Simulation summary

We ran PBEsol on tetragonal KAcCl4 (P4/mmm) and found that its K0 is 28 GPa.
We ran PBEsol on monoclinic ordered Cd0.25Hg0.25Zn0.5S0.75Se0.25 (Cm) and found that its K0 is 65 GPa.
When monoclinic Pd2Ni3 (Pm) is calculated with EAM (force field), the K0 is 154 GPa.
When trigonal YSc2Ag3S6 (P31m) is calculated with r2SCAN, the K0 is 70 GPa.